At the r2SCAN+rVV10 level, the reaction O-H* + Ru(EtCp)(dmpd) → O-Ru(EtCp)* + Hdmpd (Ru(EtCp)(dmpd) = (2,4-dimethylpentadienyl)(ethylcyclopentadienyl)ruthenium) on model SiOCH: methylated a-SiO<sub>2</sub>, 2.8 Si-CH<sub>3</sub> nm⁻², 1.4 OH nm⁻² (lateral cell area: 1.45 nm²) (remark: not checked against measurements; one patch of a glass that a learned potential made; the slab may have a lower form) shows an energy of the adsorbed products relative to the separated reactants of -0.64 eV, a reaction energy to the fully separated products, referenced to the separated reactants of 1.22 eV and a reaction energy for desorption of the gaseous product of 1.86 eV. According to r2SCAN with half a core hole, an O atom (neighbours In at 2.14 Å (which has 6 O), In at 2.19 Å (6 O), In at 2.19 Å (6 O), In at 2.35 Å (6 O)) in amorphous In-Ga-O with In:Ga = 3:1 (undefected host, quenched structure no. 4, broadening width 1 eV, energies corrected to reproduce the experimental peak in ZnO) (remark: not checked against measurements; a learned potential made the glass) has an O K-edge absorption cross section at the 1st of 3 peaks of 1.04 Mb, an O K-edge absorption cross section at the 2nd of 3 peaks of 0.83 Mb and an O K-edge XAS peak height (absolute cross section, 3rd of 3 peaks) of 1.06 Mb. According to harmonic transition-state theory on optB88-vdW//rev-vdW-DF2, splitting of Ti(NH<sub>2</sub>)I* into TiI* + NH<sub>2</sub>* on the mixed nitrogen/titanium-terminated TiN(100) surface (remark: the same calculation in rev-vdW-DF2 missed its lab check on barriers) has a decadic logarithm of the forward rate coefficient in s⁻¹ at 200 °C of -8.0, a decadic logarithm of the forward rate coefficient in s⁻¹ at 300 °C of -4.4, a decadic logarithm of the forward rate coefficient in s⁻¹ at 400 °C of -1.8 and a log10 k<sub>b</sub> (s⁻¹ per site, unit coverages) at 300 °C of 10.7. According to transition-state theory on ωB97M(2)//PBE0-D3(BJ) with Lindemann falloff, the gas-phase reaction SiF3N(CH3)2 → CH3NCH2 + SiHF3 (remark: the same calculation in ωB97M-V missed its lab check on main-group rates) has a log10 of the first-order rate constant in s⁻¹ at 300 °C under 100 Pa of N<sub>2</sub> of -17.3. At the HSE06 on r2SCAN+rVV10 geometries level, a free-standing (001) film of 6 cation layers cut from tetragonal (P42/nmc) Hf0.5Zr0.5O2 (indexed on a 3.6 × 3.6 × 5.2 Å cell, Hf and Zr in alternate planes, 1×2 cell, bare) (remark: not checked against measurements) shows a ΔE<sub>bulk</sub> of the parent phase relative to the m-phase (P21/c) of 124.3 meV per cation. According to RPBE, hydrogen in an interstitial position in Rh [Fm-3m] (remark: not checked against measurements) has a relative formation energy of H (most stable site = 0) of 0.00 eV. According to r2SCAN+rVV10 with HSE06 band edges, a beryllium substitutional on aluminum in cubic AlSb (at the chemical-potential limit giving the lowest formation energy, Δμ(Be) = 0 eV, Δμ(Al) = -0.48 eV (elemental references)) (remark: not checked against measurements) has a formation energy E<sub>f</sub> of the defect with charge -1 for a Fermi level at the top of the valence band of 0.97 eV and a formation energy (E<sub>F</sub> = E<sub>g</sub>/2) of 0.09 eV. At the r2SCAN+rVV10 level, the reaction O-H* + acetone → O-(acetone·H)* on amorphous Al2O3 with 7.2 OH per nm² (1.11 nm² cell) (remark: one patch of a glass that a learned potential made; the slab has a lower form) shows a Bader charge of the reacting C atom at the transition state of 0.97 e. According to DFT-r2SCAN, Cr on Hf's site in monoclinic HfO2 [P21/c] (net spin 3 μB at charge -1 and 4 μB at charge -2) has a mass-weighted atomic displacement between the relaxed -1 and -2 charge states of 6.14 amu^½ Å and a max. atomic displacement, -1/-2 of 0.66 angstrom. According to ωB97M-V//ωB97X-D3(BJ), the gas-phase dissociative electron attachment e⁻ + TaCl4(dmae) → TaCl4 + dmae⁻ (dmae: 2-dimethylaminoethoxo) (remark: not checked against measurements) has a thermodynamic threshold energy at 0 K of 3.15 eV. According to PBEsol on HSE06 geometries, a complex of nitrogen in an interstitial position and antimony on a lattice site in Si-I (charge +1, spin 1/2, about Cs symmetry, nucleus: Sb with 4 Si at 2.57 to 2.67 Å, part of the defect, 3.32 Å from the atom with the most spin) (remark: sensitive to the k-mesh; the isotropic part lacks core polarization; in a test radical the isotropic part was over 25% off the all-electron value) has an isotropic ¹²¹Sb hyperfine coupling constant of 618 MHz and an anisotropic HFCC A<sub>dip</sub>(¹²¹Sb) (with A∥ = A<sub>iso</sub> + 2A_dip) of -13.2 MHz. According to rev-vdW-DF2, Cp-covered Ru(10-11) (simulation cell of 1.59 nm² in the surface plane) (remark: not checked against measurements) has an adlayer formation energy per adsorbate at 0.6/nm², with gaseous CH<sub>4</sub> and H<sub>2</sub> as reference states of 3.24 eV, an adlayer formation energy per adsorbate at 1.3/nm², with gaseous CH<sub>4</sub> and H<sub>2</sub> as reference states of 3.33 eV, an adlayer formation energy per adsorbate at 1.9/nm², with gaseous CH<sub>4</sub> and H<sub>2</sub> as reference states of 3.44 eV, an adlayer formation energy per adsorbate at 2.5/nm², with gaseous CH<sub>4</sub> and H<sub>2</sub> as reference states of 3.51 eV, an adlayer formation energy per adsorbate at 3.2/nm², with gaseous CH<sub>4</sub> and H<sub>2</sub> as reference states of 3.73 eV and an adlayer formation energy per adsorbate at 3.8/nm², with gaseous CH<sub>4</sub> and H<sub>2</sub> as reference states of 3.96 eV.